| crystal | symmetry | system | theory | remark | result |
|---|---|---|---|---|---|
| lanthanum ruthenium boride (LaRu₂B₂) | #70 | - | PET-OMAD-S (machine-learned potential) | - | lowest q = 0 optical phonon frequency ν_opt (minus sign if imaginary) -95.64 cm⁻¹ |
| CaH₄O₂Cl₂ | #12 | - | HSE06 hybrid DFT | - | median photon energy of the optical transitions 11.74 eV |
| zirconium ruthenium sulfide (Zr₆RuS) | #2 | - | HSE06 hybrid DFT | - | near-Fermi-level density of states (DOS, window half-width ≈ 0.4 eV) 0.496 states/eV per atom |
| PdSn | - | (110) film, about 10 Å thick, with Pb for the outermost Sn | rev-vdW-DF2 | - | near-Fermi-level density of states (DOS, window half-width ≈ 0.2 eV) 0.359 states/eV per atom |
| hP12-WB₂ | - | Ge on the W site (Ge_W), 1/16 substitution | r2SCAN meta-GGA | - | ΔE_sub 4.64 eV |
| intermetallic SrLaAg₁₀ | #47 | neutral interstitial La (Laᵢ), 24 atoms/cell | WC | - | near-Fermi-level density of states (DOS, window half-width ≈ 0.4 eV) 0.551 states/eV per atom |
| hafnium palladium telluride (HfPd₂Te₆) | #164 | Se on the Te site (Se_Te) (site 2 of 3), 1/24 substitution | r2SCAN+D3(BJ) | - | length of lattice vector a 4.004 angstrom; unit-cell edge length c 17.32 angstrom; doped-site bond distance d_avg, averaged over the 3 nearest neighbours 2.588 angstrom; per-atom volume change ΔV/V_0 -0.883 % |
| Mo2SSe2Te | P3m1 | Cl substituting for Se (site 1 of 2), 25% Cl | r2SCAN+rVV10 | - | length of lattice vector a 3.322 angstrom; unit-cell edge length c 13.19 angstrom; doped-site bond distance d_avg, averaged over the 3 nearest neighbours 2.593 angstrom; per-atom volume change ΔV/V_0 -0.318 % |
| yttrium aluminum silicide (YAlSi₂) | #164 | (10-11) face, slab thickness = 13.5 Å | DFT (PBEsol) | doubtful | near-Fermi-level density of states (DOS, window half-width ≈ 0.2 eV) 0.426 states/eV per atom |
| Sr2MgSb2 | Cmc21 | - | DFT (PBEsol) | - | bulk modulus 33 GPa |
| Ag13In2 | P-1 | (110) surface, 7.8 Å film | TM | doubtful | near-Fermi-level density of states (DOS, window half-width ≈ 0.2 eV) 0.396 states/eV per atom |
| LaRhAsO (100) surface | #129 | slab thickness = 6.1 Å | DFT (PBEsol) | - | near-Fermi-level density of states (DOS, window half-width ≈ 0.2 eV) 0.488 states/eV per atom |
| intermetallic Mg₃RhPd₂Ga₃ | #189 | - | r2SCAN+SOC | - | near-Fermi-level density of states (DOS, window half-width ≈ 0.4 eV) 0.390 states/eV per atom |
| intermetallic Co₃Cu₃Ni₂ | #10 | - | r2SCAN meta-GGA | doubtful: it includes the strain energy of another functional's geometry | mixing energy relative to Co₃Ni₅ and Co₃Cu₅ in the P2/m structure 27.66 meV atom⁻¹ |
| strontium lanthanum oxide (Sr₃La₄O₉) | #146 | neutral Sr antisite on the La site (Sr_La) (site 2 of 4), 32 atoms/cell | r2SCAN meta-GGA | - | mean outward NN displacement Δr around the defect 0.065 angstrom; displacement d_max of the most displaced host atom 0.144 angstrom |
| iron chromium selenide (FeCr₂Se₄) | #12 | (110) face, slab thickness = 17.0 Å | r2SCAN meta-GGA | - | net magnetization 1.24 Bohr magnetons per atom |
| CsNa₂TaSe₂S₂ | #42 | - | DFT (PBEsol) | - | electron effective mass m* 1.00 m_0 |
| intermetallic Ca₃Mg₂Ag (110) surface | #123 | slab thickness = 7.9 Å | r2SCAN+D3(BJ) | - | workfunction 3.00 eV |
| hexagonal CoS (10-10) surface | - | slab thickness = 8.6 Å | PBEsol+DMFT | - | computed band gap 0.00 eV |
| intermetallic SrMgAu₅ (100) surface | #119 | slab thickness = 14.3 Å | HSE06 hybrid DFT | - | workfunction 4.31 eV |
| Zr2Se3Te | Cc | - | r2SCAN+D3(BJ) | doubtful: it includes the strain energy of another functional's geometry | formation energy -1.43 eV/atom |
| intermetallic Ta₂NbNi₃Al₆ | #8 | neutral vacant Ta site (Va_Ta) (next to 7 Al, 5 Ni and 2 Ta), 36 atoms/cell | r2SCAN meta-GGA | - | mean outward NN displacement Δr around the defect -0.040 angstrom; displacement d_max of the most displaced host atom 0.249 angstrom |
| Ru₂GeSn | #123 | neutral Ru antisite on the Sn site (Ru_Sn), 32 atoms/cell | r2SCAN meta-GGA | doubtful: the result may have an error that comes from the set-up or the analysis | mean outward NN displacement Δr around the defect -0.036 angstrom |
| sodium barium tantalum oxide (NaBa₃TaO₆) | #167 | - | DD-PBE0 | - | computed largest energy gap near the Fermi level 5.753 eV; computed gap between the highest occupied and lowest unoccupied levels 5.753 eV |